Simulation summary

| formula | space group | case | method | remark | result |
|---|---|---|---|---|---|
| gas-phase proton-transfer reaction Mo(NH₂)₂F₄ + NH₃ → Mo(NH₂)₃F₃ + HF | - | - | transition-state theory with Eckart tunneling on PW6B95-D3(BJ)//ωB97X-D3(BJ) | the same calculation in ωB97M-V missed its lab check on rates | log10 of the bimolecular rate constant in cm³/(molecule·s) at 100 °C (high-pressure limit) -21.8; log10 of the bimolecular rate constant in cm³/(molecule·s) at 200 °C (high-pressure limit) -20.1; log10 of the bimolecular rate constant in cm³/(molecule·s) at 300 °C (high-pressure limit) -19.0; log10 of the bimolecular rate constant in cm³/(molecule·s) at 400 °C (high-pressure limit) -18.1 |
| gas-phase ligand exchange Rh(hfac)(CO)2 + BH3 → RhH(CO)2 + BH2OC(CF3)(CHC(CF3)(O)) | - | hfac: hexafluoroacetylacetonate | transition-state theory with Eckart tunneling on ωB97M-V//ωB97X-D3(BJ) | not checked against measurements; one step's saddle wasn't found in DFT; overstated, as the saddle lies below the reactants | log10 of the reaction efficiency k/k_coll at 100 °C in the high-pressure limit -0.8; log10 of the reaction efficiency k/k_coll at 200 °C in the high-pressure limit -1.6; log10 of the reaction efficiency k/k_coll at 300 °C in the high-pressure limit -2.1; log10 of the reaction efficiency k/k_coll at 400 °C in the high-pressure limit -2.4 |
| NO on the (111) face of iridium precovered by N,N′-dimethylacetamidinate at 2.5 per nm² | - | 1.61 nm² cell, Me-amd: N,N'-dimethylacetamidinate | rev-vdW-DF2 | this method missed its lab check on clean surfaces | adsorption energy E_ads (negative = bound) -2.49 eV |
| clean Ru(0001) | - | band of the skeletal bend at Si bonded to three C and three Ru (mixed with the symmetric Ru-Si stretch of Si bonded to three C and three Ru; Ru-C stretch of CH3 bonded to Ru and Si; one mode per cell) at the reacting site before the step SiMe3* → SiMe2* + Me* (earlier: SiMe3(NMe2) dissociates at its bond to NMe2), 1.0 nm² surface cell | r2SCAN+rVV10 | - | proportion of the band due to the named motion 27 % |
| clean rutile SnO₂(110) slab | - | ordered monolayer of the carboxylic acid C8H8O2 (R-COOH → RCOO* + H*, R = benzyl, H* on a surface anion) | BEEF-vdW on rev-vdW-DF2 geometries | not checked against measurements; sensitive to the slab's thickness; a small difference, which magnifies errors | reaction energy per additional molecule as coverage goes from 2.33 to 3.11 nm⁻² (negative if favourable) -1.8 eV |
| Si | - | Bi–vacancy pair (Bi_{Si}–V_{Si}), ground-state configuration in each charge state | DD-r2SCAN | the spin is unsure | lowest principal value of the force dipole tensor at defect charge q = +1, Fermi level at the top of the valence band (positive when it dilates the crystal) -4.3 eV; middle eigenvalue of the elastic dipole tensor, charge state +1, EF at the valence band maximum (positive for lattice expansion) 2.4 eV; highest elastic dipole principal value for the defect with charge +1, Fermi level at the top of the valence band (expansion positive) 7.0 eV |
| monoclinic HfO2 | P21/c | Sc on Hf's site next to interstitial H, charge +1, spin 1/2, about C1 symmetry, nucleus: H with 1 O at 0.98 Å and 1 Sc at 2.27 Å, part of the defect, 2.67 Å from the atom with the most spin | DD-PBE0 on HSE06 geometries | - | A_iso(¹H) 0.24 MHz; ¹H dipolar hyperfine coupling T (A∥ = a_iso + 2T) 2.94 MHz; net unpaired spin inside the atomic Voronoi polyhedron -0.001 electrons |
| H interstitial in amorphous Ga-Sn-Zn-O (Ga:Sn:Zn = 1:2:4) | - | charge state q = -1, hydroxyl with r(O–Zn) = 2.01, 2.04 Å, r(O–Sn) = 2.24 Å and r(H···O) = 1.69 Å to the next O | DFT-r2SCAN | a learned potential made the glass; this method's wavenumbers just missed their lab check | O-H stretching frequency in the harmonic approximation 3232 cm-1; R_O-H 0.988 angstrom; Bader charge of H 0.61 e |
| gaseous IrCp(vtms) | - | name: (cyclopentadienyl)(vinyltrimethylsilane)iridium | binary-encounter-Bethe (BEB) theory on Hartree-Fock orbitals with an ωB97M-V threshold | not checked against measurements | total electron-impact ionization cross section at 50 eV 32.6 Å²; total electron-impact ionization cross section at 70 eV 34.2 Å²; total electron-impact ionization cross section at 100 eV 33.1 Å²; total electron-impact ionization cross section at 200 eV 26.1 Å²; total electron-impact ionization cross section at 500 eV 15.2 Å²; total electron-impact ionization cross section at 1000 eV 9.18 Å² |
| Cu | Fm-3m | ordered Pt-for-Cu substitution (1 per 16 Cu sites), Cu₁₅Pt, no net charge, symmetry Im-3m, stretched along [110], other stresses zero | DFT-r2SCAN | - | bond length d of the most stretched Cu–Cu pair at a tensile strain of 8.8% 2.800 angstrom; bond length d of the most stretched Cu–Cu pair at a tensile strain of 10% 2.842 angstrom |
| amorphous InGaZnO_x (In/Ga/Zn molar ratio 3/2/1) | - | Ga atom (with a share of the trapped electrons; neighbours O at 1.86, 1.89 and 1.95 Å; nearest metal Zn at 2.71 Å; 1.67 Å from the defect) at an O vacancy (charge 0; the missing O was bonded to 2 In, 1 Ga and 1 Zn; nearest metals Zn at 1.5 Å, Ga at 1.7 Å, In at 2.2 Å, In at 2.7 Å and In at 3.2 Å) | LAK on r2SCAN geometries | such values missed their lab check; a learned potential made the glass; the sign means little, as η is near 1 | ⁷¹Ga C_Q 13.6 MHz; quadrupolar asymmetry parameter ηQ 0.88 |
| the reaction MoH2Cp2* → MoH2(Cp)* + (Cp)* on Mo(110) precovered with 4.6 H per nm² | - | 1.75 nm² cell | rev-vdW-DF2 | - | ΔZPE‡ (forward) 0.03 eV |
| Ag | Fm-3m | interstitial Cl atom (Clᵢ), at 1 bar Cl₂, assuming no compound formation | r2SCAN+rVV10 on rescaled r2SCAN geometries | not checked against measurements | log10 of the chlorine solubility (atoms per host atom) at 100 °C -32.3; log10 of the chlorine solubility (atoms per host atom) at 400 °C -19.9; log10 of the chlorine solubility (atoms per host atom) at 800 °C -14.1 |
| gaseous HfCl3(NHMe) | - | name: trichloro(methylamido)hafnium | G0W0@ωB97X-D3(BJ)//ωB97X-D3(BJ) | not checked against measurements | ionisation energy of occupied level 7, counted from the highest, degenerate levels grouped 13.1 eV; ionisation energy of occupied level 8, counted from the highest, degenerate levels grouped 13.6 eV; ionisation energy of occupied level 9, counted from the highest, degenerate levels grouped 15.1 eV; ionisation energy of occupied level 10, counted from the highest, degenerate levels grouped 15.6 eV; ionisation energy of occupied level 11, counted from the highest, degenerate levels grouped 16.9 eV; ionisation energy of occupied level 12, counted from the highest, degenerate levels grouped 22.2 eV |
| the aqueous oxidation of the Cd-Te bond of Cd(OH)(H2O)2-TeH (a cluster model of CdTe) by H2O2 | - | 3 further explicit waters, etchant at 1 mol/L, an alternative to the lowest path found, multistep oxidation | PBE0-D3(BJ)/SMD//B3LYP-D4 | this method missed its lab check; the metal has fewer neighbors than in many solids, so may react far more easily than its film; the metal may hold too few waters; ωB97M-V's barriers on metals are below measured ones | ΔG‡ at 25 °C (maximum rise in G from the reactants or any prior minimum) 96.6 kJ mol⁻¹ |
| amorphous In-Ga oxide (In:Ga = 3:1) | - | O atom (bonded to 2 In and 1 Ga; 3.33 Å from the defect) at an O vacancy (charge 0; the missing O was bonded to 2 In and 2 Ga; nearest metals Ga at 1.7 Å, In at 2.3 Å, Ga at 2.4 Å, In at 2.5 Å and Ga at 3.5 Å) | DFT-r2SCAN | such values missed their lab check; a learned potential made the glass; the structure isn't a minimum in HSE06; it may ionize in a larger cell | oxygen-17 quadrupolar coupling C_Q 6.39 MHz; quadrupolar asymmetry parameter ηQ 0.44 |
| Ge(111) with each topmost Ge atom capped by a single H | - | band of the rock of CH3 bonded to N (mixed with the antisymmetric deformation of CH3 bonded to N; the highest in wavenumber of 3 such; 3 modes per cell) at the reacting site after the step Ge-H* + Hf(NMe2)4 → Ge-Hf(NMe2)3* + HNMe2, 1.2 nm² surface cell | rev-vdW-DF2 | the product may have lower forms | intensity-weighted harmonic frequency ΣI_iω_i/ΣI_i 1246 cm-1 |
| aqueous oxidation of the Si-P bond of Si(OH)3-PH2 (a cluster model of phosphorus-doped silicon) by peracetic acid | - | multistep oxidation in 1 M etchant with 3 extra explicit solvent waters | ωB97M-V/SMD//B3LYP-D4 | this method missed its lab check; B3LYP-D4 and ωB97M-V disagree, so the saddle may be misplaced | gas-phase electronic term ΔE‡_gas of the Gibbs energy of activation at 25 °C 38.9 kJ mol⁻¹; continuum solvation contribution to the Gibbs energy of activation at 25 °C -7.0 kJ mol⁻¹; zero-point energy contribution to the Gibbs free energy of activation at 25 °C 4.8 kJ mol⁻¹; thermal enthalpy correction to ΔG‡ (excluding ZPE) at 25 °C -0.4 kJ mol⁻¹; −TΔS contribution to ΔG‡ at 25 °C 51.9 kJ mol⁻¹ |
| gas-phase dissociation Ti(NCO)(NMe2)3⁺ → Ti(NCO)(NMe2)2⁺ + NMe2 | - | - | ωB97M-V//ωB97X-D3(BJ) | not checked against measurements | ΔE of dissociation at 0 K 2.42 eV |
| a-Al₂O₃ with 7.2 F/nm² | - | ligand transfer F* + Ga(NMe2)3 → NMe2* + GaF(NMe2)2, which hands NMe2 to a top Al atom (originally bonded to 2 O and 2 F), 1.11 nm² supercell | RPBE//r2SCAN+rVV10 | r2SCAN+rVV10 missed its lab check on barriers; a higher saddle may lie on the way; one patch of a glass that a learned potential made; the surface is metastable, as it has a lower form | intrinsic activation energy (relative to the adsorbed reactant) 1.07 eV; transition-state energy relative to the separated reactants 0.61 eV; transition-state energy relative to the adsorbed products 0.30 eV; highest overall barrier between any state and a later state, with the desorption step counted 1.07 eV |
| gaseous NO | - | name: nitric oxide | binary-encounter-Bethe (BEB) theory on G0W0 levels//ωB97X-D3(BJ) | not checked against measurements | energy of the electron-impact ionisation cross-section maximum 100 eV |
| amorphous Ga2O3 | - | O atom (neighbours Ga at 1.80 Å (which has 4 O), Ga at 1.96 Å (5 O), Ga at 1.98 Å (5 O)), defect-free, quenched sample 7, rearranged to a lower form, 1 eV broadening, energy scale calibrated to ZnO's measured peak | LAK with a full core hole on r2SCAN geometries | such values missed their lab check; a learned potential made the glass | E_onset (O K-edge, σ = 0.25 Mb) 532.85 eV; intensity-weighted mean energy of the O K-edge absorption (528–548 eV) 538.80 eV; O K-edge XAS peak position (1st of 2 peaks) 534.5 eV; absorption peak position E_peak at the O K edge (peak 2 of 2) 542.7 eV |
| GaAs | - | B–Ga complex (B_{Ga}–Ga_{As}), charge -1, spin 1/2, about Cs symmetry, nucleus: As with 4 Ga at 2.45 to 2.51 Å, 3.95 Å from the atom with the most spin, mean of 2 alike | PBEsol on HSE06 geometries | - | arsenic-75 quadrupolar coupling constant CQ 22.2 MHz; net unpaired spin inside the atomic Voronoi polyhedron 0.072 electrons |
| aqueous cleavage of the Ge-O bond of Ge(GeH3)3-OGeH3 (a cluster model of germanium's native oxide) by H2O2 (keeping its O-O bond) | - | explicit solvation by 3 extra waters, 1 molar etchant, direct channel, not via an adduct | r2SCAN-D4/SMD//B3LYP-D4 | this method missed its lab check | G(reactant complex) − G(separated reactants) at 25 °C 12.7 kJ mol⁻¹; Gibbs free energy change from the separated reactants to the product complex at 25 °C 16.6 kJ mol⁻¹ |
| reaction NiCp(NO)* → Ni(cyclo[CCHCHCHCH])(NO)* + H* on Ni/Si-terminated NiSi(111) precovered with 2.6 N(CH3)2 per nm² | - | supercell area of 1.16 nm² | RPBE//rev-vdW-DF2 | the layer rearranges into a higher form than its reference, and a lower one may exist; a lower path may have been missed | energy of the activated complex relative to the reactant in the gas phase 1.92 eV |
| NaCl | Fm-3m | under (111)[11-2] shear, all other stress components relaxed | DFT-r2SCAN | - | stored elastic energy under 1.4% shear deformation 0.3 meV atom⁻¹; stored elastic energy under 3.5% shear deformation 1.7 meV atom⁻¹; stored elastic energy under 7% shear deformation 6.6 meV atom⁻¹; stored elastic energy under 10.5% shear deformation 14.9 meV atom⁻¹; stored elastic energy under 14% shear deformation 26.2 meV atom⁻¹; stored elastic energy under 17.5% shear deformation 40.3 meV atom⁻¹ |
| clean Rh(111) | - | band of the Hf-Cl stretch of Cl bonded to Hf (one mode per cell) at the reacting site after the step HfCl4 → HfCl3* + Cl*, 1.0 nm² surface cell | r2SCAN+rVV10 | such values missed their lab check in r2SCAN+rVV10; noisy force constants; the product may have lower forms | harmonic vibrational wavenumber ν̃ 368 cm-1 |
| antipolar Pbca phase of Hf₀.₂₅Zr₀.₇₅O₂ with 3.12% Ti substitution on the cation sublattice | - | zero stress, one Zr₂₄Hf₇TiO₆₄ special quasirandom structure (SQS) | HSE06 on r2SCAN+rVV10 geometries | not checked against measurements | calculated band gap (counting any defect levels) 4.75 eV |
| cubic Y2O3 | Ia-3 | N on O's site next to Si on Y's site, charge +2, C1 symmetry, local vibrational mode: the highest of 5, shared by the defect's Si and N | PBEsol at r2SCAN's lattice | its lab check passed, but had no case like this | ω_harm 853 cm-1 |
| solid Hf(C11H20N3)(iPr-guan)(NMe2)2 (C11H20N3 has SMILES CC(C)(C)n1ccn(C(C)(C)C)c1=[N-]) | - | molecular crystal in P212121, 4 formula units in the primitive cell, hypothetical structure modelled on the Ti analogue | rev-vdW-DF2 | this method missed its lab check on differences between like compounds; this functional's sublimation energies depend on the pseudopotentials | E_sub (no ZPE or thermal corrections) 148.9 kJ mol⁻¹; ΔH_sub(298 K) estimated as ΔE_static − 2RT 143.9 kJ mol⁻¹; intermolecular cohesive energy (molecules fixed in their crystal conformation) 156.1 kJ mol⁻¹; intramolecular energy change on going from the crystal conformation to the relaxed gas-phase conformation -7.2 kJ mol⁻¹ |
| a-SiO₂ at a surface coverage of 4.1 OH/nm² | - | reaction (O)2Sn(NMe2)2* + H2O → (O)2Sn(NMe2)(OH)* + HNMe2 (co-reactant's ligand exchange; following O-H* + Sn(NMe2)4 → O-Sn(NMe2)3* + HNMe2 and then O-H* + O-Sn(NMe2)3* → (O)2Sn(NMe2)2* + HNMe2; the grafted Sn is bonded to two O of the surface), cell area 1.45 nm² | RPBE//r2SCAN+rVV10 | r2SCAN+rVV10 missed its lab check on barriers; one patch of a glass that a learned potential made | Ea (from the adsorbed state) 0.87 eV; transition-state energy relative to the separated reactants 0.66 eV; reverse energy barrier from the product state before desorption 1.64 eV; overall barrier height including desorption, max(Ej − Ei) over all states i and later states j 0.87 eV |
| amorphous InGaZnO_x (In/Ga/Zn molar ratio 2/3/1) | - | Zn atom (bonded to 4 O; to 3 O without the defect; 2.38 Å from the defect) at interstitial H (charge -1; as a hydroxyl; nearest metals Zn at 2.4 Å, Zn at 2.5 Å, In at 2.6 Å, Ga at 2.9 Å and Ga at 3.3 Å) | DFT-r2SCAN | such values missed their lab check; a learned potential made the glass; metals trap two of the electrons, and in HSE06 such forms are almost never as stable as charge +1; includes a lasting rearrangement of the glass | ⁶⁷Zn NQCC (C_Q) 28.6 MHz; quadrupolar asymmetry parameter ηQ 0.59 |